DFT results

According to r²SCAN+rVV10 shifted to the HSE06 gap, triclinic C9H8N2O6 (space group P-1) has a refractive index (589 nm, 56° from c) of 1.57, a RI at 589 nm (vibration direction 26° from b) of 1.94 and a refractive index (589 nm, 36° from c) of 2.10.

According to r²SCAN+rVV10 shifted to the HSE06 gap, monoclinic C9H7ClO2 (space group P21/c) has an index of refraction at 44° to the a-axis for a wavelength of 589 nm of 1.69, a refractive index (589 nm, 35° from c) of 1.73 and an index of refraction along b at a wavelength of 589 nm of 1.76.

According to r²SCAN+rVV10 shifted to the HSE06 gap, C14H18N4O4 (space group P21/c) has a refractive index (589 nm, 4° from c) of 1.54, a refractive index n for 589 nm light polarised nearly normal to the b–c plane of 1.87 and an index of refraction along b at a wavelength of 589 nm of 1.88.

At the r²SCAN shifted to the HSE06 gap level, trigonal CaTcF6 (space group P312) shows an ordinary-ray index of refraction at a wavelength of 589 nm of 1.54 and a refractive index at 589 nm for light polarized along c of 1.56.

At the r²SCAN shifted to the HSE06 gap level, trigonal CsK2Ho(PO4)2 (space group P-3m1) shows an ordinary-ray index of refraction at a wavelength of 589 nm of 1.65 and a refractive index at 589 nm for light polarized along c of 1.64.

According to r²SCAN shifted to the HSE06 gap, AgInF6 (space group R-3) has an ordinary-ray index of refraction at a wavelength of 589 nm of 1.87 and a refractive index at 589 nm for light polarized along c of 1.99.

According to r²SCAN+rVV10 shifted to the HSE06 gap, tetragonal Cs2NbI5Br (space group I4mm) has an ordinary-ray index of refraction at a wavelength of 589 nm of 2.36 and a refractive index at 589 nm for light polarized along c of 2.73.

At the r²SCAN+U shifted to the HSE06 gap level, trigonal Rb3Ce(PO4)2 (space group P-3m1) shows an ordinary-ray index of refraction at a wavelength of 589 nm of 1.60 and a refractive index at 589 nm for light polarized along c of 1.59.

At the r²SCAN+rVV10 shifted to the HSE06 gap level, monoclinic Tl2(SeH)I (space group P21/m) shows an index of refraction at 7° to the a-axis for a wavelength of 589 nm of 2.84, a refractive index n for 589 nm light polarised almost normal to the a–b plane of 3.09 and an index of refraction along b at a wavelength of 589 nm of 3.30.

According to r²SCAN+rVV10 shifted to the HSE06 gap, C12H12CuN2O7S (space group P-1) has a refractive index (589 nm, 33° from c) of 1.69, a RI at 589 nm (vibration direction 20° from b) of 1.80 and an index of refraction at 20° to the a-axis for a wavelength of 589 nm of 1.87.

At the r²SCAN shifted to the HSE06 gap level, monoclinic Ca2GaGeN (space group P21/m) shows an index of refraction along b at a wavelength of 589 nm of 3.93, a refractive index (589 nm, 6° from c) of 2.93 and a refractive index n for 589 nm light polarised nearly normal to the b–c plane of 3.87.

At the r²SCAN shifted to the HSE06 gap level, orthorhombic K3CmO3 (space group Imma) shows a refractive index along the a axis at 589 nm of 1.93, an index of refraction along b at a wavelength of 589 nm of 1.86 and a refractive index at 589 nm for light polarized along c of 1.93.